Simulation summary

PBEsol gives a neutral Hf vacancy in a sheet of Hf2SnS6 (36-atom cell) a CBM depth below vacuum of 5.6 eV.

WC gives the (0 0 1) Ge$_2$Si$_3$ surface [C2/c] (6.2 Å film, hydrogen-capped) a CBM depth below vacuum of 3.1 eV.

r²SCAN predicts that the (1 0 0) FrAuI$_2$Cl surface [I4/mmm] (12.2 Å film) has a CBM depth below vacuum of 5.1 eV.

r2SCAN+D3(BJ)-ATM gives the (0 1 0) CaYO$_2$Cl surface [C2/m] (5.9 Å film) a CBM depth below vacuum of 1.2 eV.

HISS+SOC predicts that an isolated sheet of In$_2$Ga$_2$S$_3$Te$_3$ (remark: doubtful) has a CBM depth below vacuum of 4.6 eV.

PBEsol+D3(BJ) predicts that an isolated sheet of Sn$_3$S$_4$Se$_2$ has a CBM depth below vacuum of 5.2 eV.

r2SCAN+D3(BJ) gives the (010) surface of Ba2CaUO6 [P21/c] (6.1 Å film) a CBM depth below vacuum of 3.1 eV.

r2SCAN+rVV10 gives the (1 0 0) InGa$_2$AlO$_6$ surface [C2/c] (9.3 Å film) a CBM depth below vacuum of 4.4 eV.

r²SCAN gives the (0 1 0) CuAlSeTe surface [Cc] (16.3 Å film) a CBM depth below vacuum of 4.1 eV.

HSE06 gives the (1 0 0) Ti$_2$VO$_4$ surface [Fdd2] (4.7 Å film) (remark: doubtful) a CBM depth below vacuum of 3.2 eV.

GAM predicts that the (1 0 0) CsCu$_2$Cl$_2$I surface [P2$_1$/m] (21.2 Å film) has a CBM depth below vacuum of 2.4 eV.

BEEF-vdW gives the (11$\bar{2}$0) RaCd$_2$P$_2$ surface [P$\bar{3}$m1] (6.6 Å film) a CBM depth below vacuum of 3.6 eV.

optPBE-vdW gives a neutral Se-on-S antisite (Se$_\text{S}$) (site 1 of 9) in a sheet of W$_2$Mo$_3$S$_9$Se (30-atom cell) (remark: doubtful) a CBM depth below vacuum of 4.1 eV.

HSE06 predicts that the (0 1 0) Bi$_3$AsSe$_3$ surface [P2$_1$/m] (10.5 Å film) has a CBM depth below vacuum of 4.5 eV.

HSE06 gives the (11-20) surface of RbAlPH [P63mc] (5.9 Å film) a CBM depth below vacuum of 2.1 eV.

BLYP+D3 gives the (11$\bar{2}$0) HgZn$_2$Se$_2$Te surface [P3m1] (4.2 Å film) a CBM depth below vacuum of 3.2 eV.